Formula  Symmetry  System  Theory  Result
Y8SiAs4S3  R-3m  -  r2SCAN+SOC  density of states within about 0.4 eV of the Fermi level 0.224 states/eV per atom
AgTlS  Pnma  (010) surface, 8.7 Å slab  DFT (LDA)  electron affinity 4.1 eV